Calculations on ZrMo2N3 [P4/nmm] with hybrid DFT (HSE06) yield a theoretical band gap of 0.0 eV.
Calculations on CaPd2PSb [I4mm] with MACE-MPA-0 (machine-learned potential) yield a volume of 20 Å³/atom.
Calculations on Ca4Po3Te [Pm-3m] (+2.4% biaxial strain in the (001) plane) with DFT (r2SCAN) yield an energy relative to the unstrained cell of 10.29 meV/atom and a mean in-plane stress, positive in tension of 1.877 GPa.
Calculations on Lu2C3N6 [C2/m] with DFT-PBEsol yield a shear modulus (Hill average) of 51.40 GPa, a Young's modulus (Hill average) of 134.4 GPa, a Poisson's ratio (Hill average) of 0.308, a longitudinal speed of sound in a polycrystal of 5.553 km/s and a transverse speed of sound in a polycrystal of 2.927 km/s.
Calculations on Cu2GeS2Te [Imm2] with HSE12s yield a theoretical smallest direct gap of 1.449 eV.
Calculations on TiPdCuGa [F-43m] with MACE-MPA-0 (machine-learned potential) (remark: without LO-TO splitting) yield a highest zone-center phonon frequency of 186 cm-1.
Calculations on RhNiSi2 [P4mm] with SevenNet-l3i5 (machine-learned potential) (remark: doubtful: it relaxed to a cell whose proportions differ from the given one's by over 8%; without LO-TO splitting) yield a highest zone-center phonon frequency of 385 cm-1.
With hybrid DFT (HSE06), we obtain for MgZn3S3Se [Amm2] a theoretical band gap of 3.0 eV.
With DFT-PBEsol, we obtain for Li2ZnCl4 (lithium tetrachlorozincate) [P-42m] a static dielectric constant of 5.
Calculations on IrPdCuGa [F-43m] with rev-vdW-DF2 yield a density of states within about 0.2 eV of the Fermi level of 0.347 states/eV per atom, a mean Fermi velocity of 5.694 10⁵ m/s, a shear modulus (Hill average) of 64.08 GPa, a Young's modulus (Hill average) of 173.6 GPa, an elastic constant C11 of 241.7 GPa and an elastic constant C12 of 178.1 GPa.
Calculations on Ca2TiO4 [Pbam] with DFT (r2SCAN) yield a volume of 12 Å³/atom.
Calculations on YTi2Al9 [P-3m1] with PET-OMAD-S (machine-learned potential) yield a formation energy of -0.4 eV/atom.
With DFT-PBEsol, we obtain for SrTa2O6 [P-31m] (remark: without LO-TO splitting) a highest zone-center phonon frequency of 753 cm-1.
Calculations on TaPd [P4/mmm] with r²SCAN+rVV10 yield a formation energy of -0.3 eV/atom.
Calculations on Sc3MoRu2 [P4/mmm] with hybrid DFT (HSE06) yield a density of states within about 0.2 eV of the Fermi level of 0.564 states/eV per atom.
Calculations on Li2HfCl6 (lithium hafnium chloride) [P-31m] (on the lattice of Li2HfBr6) with r²SCAN+D3(BJ) yield a lowest optical phonon at the zone centre (negative if imaginary) of 74.50 cm⁻¹.